Calculated properties

- Si2N2O (amorphous, surface groups per nm²: 1.7 NH2, 3.4 OH, 3.4 NH), etch step (*O)SiF3 + HCl(g) → *OH + SiClF3(g) (HCl breaking the last Si-O back bond; once the site has reacted with 2 HF; the site also has a dative bond to *NH2), at the Si initially bonded to F at 1.64, 1.64 and 1.67 Å, N at 1.75 Å and O at 1.77 Å, breaking its 1.77 Å bond, 1.18 nm² cell: r²SCAN+rVV10 (remark: its edge-sharing tetrahedra may be unusually reactive; one patch of a glass that a learned potential made; one site of one small amorphous model; the reference surface relaxed to a lower form; the surface is metastable, as it has a lower form) newly formed O–H bond distance in the product state 0.99 Å